Calculated properties

compound, system, functional, remark, standard Gibbs energy change at 25 °C [kJ/mol]
"aqueous conversion of [Zr(C5H8NO2)(OH)3(H2O)] (distorted octahedral, singlet, ligand bound by 1 amine N and 1 carboxyl O) to [Zr(C5H8NO2)(OH)3(H2O)2] (pentagonal bipyramidal, singlet, ligand bound by 1 amine N and 1 carboxyl O)", "balanced by liquid water; ligand, in any protonation state: L-prolinate", ωB97M-V/SMD//B3LYP-D4 with no outer waters, not checked against measurements, 27.7
"aqueous conversion of [Co(C2H6NO)(H2O)4]²⁺ (octahedral, singlet, ligand bound by 1 alcohol O and 1 amine N) to [Co(C2H7NO)(OH)(H2O)3]²⁺ (octahedral, quintet, ligand bound by 1 alcohol OH and 1 amine N, protonated at coordinated alcohol O)", "balanced by liquid water; ligand, in any protonation state: ethanolamine", ωB97M-V/SMD//B3LYP-D4 with no outer waters, not checked against measurements, 38.2
"aqueous conversion of [Bi(NH3)3(H2O)5]³⁺ (distorted dodecahedral, singlet) to [Bi(NH3)3(H2O)3]³⁺ (octahedral, singlet)", reaction balanced with liquid water, r2SCAN-D4/SMD//B3LYP-D4 with no outer waters, not checked against measurements, -3.0
"aqueous conversion of [ReO2(C6H6O7)(OH)(H2O)] (distorted octahedral, singlet, ligand bound by 1 alcohol O and 1 carboxyl O, protonated at carboxyl O ×2) to [ReO3(C6H7O7)] (trigonal bipyramidal, singlet, ligand bound by 1 alcohol O and 1 carboxyl O, protonated at carboxyl O ×3)", "balanced by liquid water; ligand, in any protonation state: citrate", r2SCAN-D4/SMD//B3LYP-D4 with no outer waters, not checked against measurements, -15.0